First-principles data

Within our DFT code (r2SCAN), AlSb, doped with 10^17.52 cm⁻³ Mg, grown at 680 °C with anion share 0.3 and 10^−1 bar of hydrogen, annealed at 450 °C is found to have a decimal logarithm of the hole number density per cubic centimetre of 17.46 and a solute supersaturation Δμ of -0.671 eV.
Within VASP (PBEsol with hybrid band edges), Si with 20% Ge, doped with 10^19.15 cm⁻³ B, grown at 700 °C is found to have a decimal logarithm of the hole number density per cubic centimetre of 19.15, a thermal ionisation energy of the acceptor of 0.0233 eV and a solute supersaturation Δμ of 0.147 eV.
Within a learned potential, harmonic, on a structure that the potential relaxed and DFT didn't, Ca2SiO4 (space group P21/c) is found to have a lowest Γ-point optical phonon frequency from a machine-learned potential (negative if imaginary) of 69 cm⁻¹, a MLIP highest zone-center phonon frequency without the non-analytical correction of 1075 cm⁻¹, a lowest cell-doubling zone-boundary phonon frequency (MLIP, imaginary modes shown as negative) of -49 cm⁻¹, a largest imaginary phonon frequency from a machine-learning potential (given as negative, 0 if none) of -49 cm⁻¹ and a highest phonon frequency from a machine-learned interatomic potential of 1088 cm⁻¹.
Na4O(SO4) (space group No. 82) was studied in G0W0@r2SCAN (without spin-orbit coupling, for such light atoms), where its minimum vertical band gap from one-shot GW with spin-orbit coupling equals 4.34 eV and its computed difference between the direct and fundamental band gaps (G0W0+SOC) equals 0.00 eV.